Simulation summary

crystal; case; theory; remark; result
the gas-phase dissociative ionization e⁻ + MnO2 → MnO⁺ + O + 2 e⁻; -; CCSD(T)//ωB97X-D3(BJ); "not checked against measurements; a large triples correction; spin-contaminated"; thermodynamic energy threshold E_thr at 0 K 13.10 eV
isolated neutral Sc–Xe diatomic system; lowest electronic state found, spin-unrestricted; scalar-relativistic r2SCAN; -; "expectation value of the S² operator with the atoms 3.25 Å apart 1.27; expectation value of the S² operator with the atoms 3.5 Å apart 1.25; expectation value of the S² operator with the atoms 3.75 Å apart 1.24"